DFT results

Crystal & Symmetry & Method & Remark & Result & experiment \\
\hline
HfZrCl8 & P2 & HSE06@PBE & - & calculated band gap 5.24 eV & - \\
LiIn & R$\bar{3}$m, no. 166 & GGA-PBEsol & - & density 4.877 g cm⁻³; mean nearest-neighbour distance 3.005 Å; unit-cell parameter a 3.168 Å; lattice parameter c 14.31 Å; average of the 12 shortest interatomic distances from the In site 3.087 Å & LiIn (Fd-3m): density 5.158 g/cm³ (single crystal, 293 K) \\
wurtzite AlSb & - & GGA-PBEsol & - & unit-cell parameter a 4.349 Å; lattice parameter c 7.161 Å; density 4.212 g cm⁻³; mean nearest-neighbour distance 2.668 Å; smallest first-neighbour distance of antimony 2.668 Å; distance from Sb to its farthest first-shell neighbor 2.678 Å & AlSb (cubic, F-43m): density 4.26 g/cm³ (298 K) \\
TaVC$_{2}$ & P$\bar{6}$m2, no. 187 & PET-OMat-S (machine-learned potential) & without LO-TO splitting & highest phonon wavenumber at q = 0 (without LO–TO splitting) 724 cm-1 & - \\
MgInAlO$_{4}$ & R3m, no. 160 & SevenNet-l3i5 (machine-learned potential) & - & single-crystal elastic constant C44 64.11 GPa; Poisson's ratio (Voigt–Reuss–Hill average) 0.321; longitudinal sound velocity v$_{l}$ (polycrystalline) 7.016 km s⁻¹; transverse wave speed c$_{T}$ in a polycrystalline solid 3.604 km s⁻¹; Debye characteristic temperature from elastic data 531.8 K & - \\
beta-Hf & - & GGA-PBE & - & calculated band gap 0.00 eV & Hf (hcp, P63/mmc): band gap 0 eV (a metal, no gap) \\
ordered BaHfSe$_{1.5}$Te$_{1.5}$ & P$\bar{6}$m2, no. 187 & MACE-MPA-0 (machine-learned potential) & - & atomic volume 32.4 Å3/atom & - \\
BaSrNb2O6 & Fm-3m & GGA-PBE & - & density 6.128 g cm⁻³; mean nearest-neighbour distance 2.217 Å; unit-cell parameter a 8.189 Å; average of the 6 shortest interatomic distances from the Nb site 2.047 Å & - \\